{"compound": "LiF (110) with an Al (001) overlayer", "method": "r²SCAN+rVV10 with HSE06 band edges", "E_c − E_F at the interface [eV]": 4.69}
{"compound": "Ru(0001) on AlF3(01−12) (rhombohedral trifluoride structure)", "method": "r²SCAN+rVV10 with HSE06 band edges", "E_c − E_F at the interface [eV]": 2.36}
{"compound": "Si1−xGex (x = 0.75)/Si1−xGex (x = 0.21875), (110) orientation, at the in-plane lattice constant of Si0.5625Ge0.4375", "method": "HSE06+SOC", "conduction band discontinuity ΔE_c (positive if higher in Si0.78125Ge0.21875) [eV]": -0.245, "valence band discontinuity ΔE_v (positive if higher in Si0.25Ge0.75) [eV]": 0.478, "calculated band gap of Si0.25Ge0.75 [eV]": 0.773, "calculated band gap of Si0.78125Ge0.21875 [eV]": 1.01}
{"compound": "tetragonal TiAl (110)/tetragonal HfO2 (001) stack", "method": "r²SCAN+rVV10", "smallest cross-interface atomic separation [angstrom]": 1.89, "interface dipole Δ [eV]": 0.00503}
{"compound": "rock-salt HoAs (100)/cubic TaN (100) stack, fit 2", "method": "r²SCAN+rVV10", "ideal work of separation [J/m^2]": 1.36, "smallest cross-interface atomic separation [angstrom]": 2.42, "ΔΦ (HoAs relative to TaN) [eV]": 0.935}
{"compound": "LiPd4Zn8", "space_group": "I4/mmm", "method": "r²SCAN", "relative mass increase Δm/m_0 for the first Mg uptake step [%]": 9.3}
{"compound": "cubic ScPtSb (110)/cubic Ge (110) stack, fit 2", "method": "r²SCAN+rVV10", "ideal work of separation [J/m^2]": 1.73, "smallest cross-interface atomic separation [angstrom]": 2.56, "interface dipole Δ [eV]": -0.587}
{"compound": "rhombohedral RbLaSe2 (11-20)/hexagonal MoTe2 (0001) stack", "method": "r²SCAN+rVV10", "ideal work of separation [J/m^2]": 0.333, "smallest cross-interface atomic separation [angstrom]": 3.50, "interface dipole Δ [eV]": -0.319}
{"compound": "Sr2Cr3As2O2", "space_group": "I4/mmm, no. 139", "method": "r²SCAN", "G [GPa]": 55, "tensile modulus [GPa]": 134}
{"compound": "orthorhombic CrSBr (001)/cubic PbTe (100) stack", "method": "r²SCAN+rVV10", "ideal work of separation [J/m^2]": 0.263, "smallest cross-interface atomic separation [angstrom]": 3.51, "interface dipole Δ [eV]": 0.303}
{"compound": "η2-CuAl", "system": "(51-1) surface plane", "method": "r²SCAN", "surface energy γ [J/m^2]": 1.44}
{"compound": "WTeS/MoTe2 vdW heterojunction", "method": "HSE06 with r²SCAN's spin-orbit shift", "calculated band gap of MoTe2 [eV]": 1.37, "calculated band gap of WTeS [eV]": 1.65}